DFT results

[SevenNet-l3i5 (machine-learned potential)] hexagonal SrNaCO3F (P-6m2, no. 187) (remark: without LO-TO splitting): top optical phonon = 1376 cm⁻¹